Computed values

formula; symmetry; case; method; remark; result
NiIr₅; Amm2; at 2 GPa; r²SCAN; -; "longest Ir bond length in the first coordination shell 2.771 Å; change in cell volume -0.575 %"
BiAu₅; P2/m; -; GGA-PBEsol; -; "density 17.52 g/cm³; lattice parameter a 4.430 Å; b-axis lattice constant 4.112 Å; unit-cell parameter c 6.579 Å; conventional unit-cell parameter β 109.2 °; Bi-site bond length averaged over the 12 nearest neighbours 3.024 Å"
FeTi2Si2; P4/mbm; -; LDA; -; "DOS within ~0.2 eV of EF 0.792 states/eV per atom; spin polarization around the Fermi energy -18.93 %; largest atomic spin magnetic moment 0.322 Bohr magnetons"
CdAg₃; Pm-3m; -; PET-OMAD-S (machine-learned potential); -; volume 17.3 Å³/atom
Y3Zn2Ga; P-3m1; -; GGA-PBEsol; without LO-TO splitting; highest phonon wavenumber at q = 0 (without LO–TO splitting) 174 cm-1
Ni₃Ir₃Mo₄; P3m1; -; LDA; -; "DOS within ~0.2 eV of EF 1.262 states/eV per atom; spin polarization around the Fermi energy -0.89 %; largest atomic spin magnetic moment 0.081 Bohr magnetons"
Al₂Co₂IrFeTi₂; P-4m2; -; r²SCAN; doubtful; "speed of sound (shear waves, polycrystal) 3.762 km/s; θD from the mean sound velocity 530.3 K"
Al₄AuNiSr₂; Amm2; biaxially strained by -1% in the (001) plane; GGA-PBEsol; doubtful; E(ε) − E(0) 1.916 meV/atom
xenotime-type scandium phosphate; -; +1.6% uniaxial strain parallel to [100]; mBJ; -; calculated lowest direct bandgap 5.817 eV
Al₂GaP₃; P3m1; -1.6% uniaxial strain parallel to [0001]; MACE-MPA-0 (machine-learned potential); -; minimum optical phonon frequency ω_min at the Γ point (imaginary modes negative) 80.80 cm-1
C₂I₄O₂Pt₂; C2/c; at 2 GPa; rVV10; doubtful; effective mass of electrons 1.38 m0
Ni₄Pt₃Co; Imm2; -; LDA; doubtful: it includes the strain energy of another functional's geometry; heat of formation -0.05 eV atom⁻¹
GaAl₃Ag₄Te₈; Cm; -; AM05; -; DOS within ~0.4 eV of EF 0.095 states/eV per atom
Sr₂TeCl₂; P-3m1; same cell size and shape as Ca₂TeCl₂; r2SCAN+rVV10; doubtful; orientationally averaged effective hole mass (harmonic average) 0.717 m0
Cu₇Ru; Fm-3m; -; HSE06; doubtful: it includes the strain energy of another functional's geometry; heat of formation 0.17 eV atom⁻¹
Cd3MgZn2Se5Te; Cm; -; r²SCAN; -; volume 27.3 Å³/atom
TiGaInScO₆; R3; same cell size and shape as ScInGaCrO₆; HSE06; -; largest atomic spin magnetic moment 0.757 Bohr magnetons
LiGe₂; R-3m; +2% uniaxial strain parallel to [0001]; LDA; -; volume 18.7 Å³/atom
K₃BSb₂; C2/c; -; HSE06; -; calculated E_gap 1.61 eV
TaCaBa₂O₆; C2/m; -; MS2; -; calculated E_gap 0.00 eV
Cd₃Hg₂Te₅; R3m; -; GGA-PBEsol; -; volume 34.4 Å³/atom
L12 Cu₃Pd; -; -2% uniaxial strain parallel to [111]; r²SCAN; -; "DOS within ~0.2 eV of EF 0.339 states/eV per atom; ⟨vF⟩ 7.463 10⁵ m/s; E(ε) − E(0) 3.152 meV/atom; longitudinal stress in uniaxial tension (+) or compression (−) -4.240 GPa"
W₅Ti; C2/m; -; r²SCAN; -; "density 16.91 g/cm³; average nearest-neighbor distance 2.724 Å; lattice parameter a 10.03 Å; b-axis lattice constant 3.161 Å; unit-cell parameter c 6.320 Å; conventional unit-cell parameter β 108.5 °"
tetragonal Ta₂Bi₂PbO₉; -; -; WC; doubtful: it includes the strain energy of another functional's geometry; heat of formation -2.10 eV atom⁻¹